Calculated properties

Compound  Symmetry  System  Theory  Remark  Directional harmonic mean hole mass ⟨1/mh*⟩⁻¹ [m_0]
TaNbO₅  Pmc2₁  biaxially strained by +3% in the (010) plane, cell otherwise fixed  RPBE  doubtful  4.629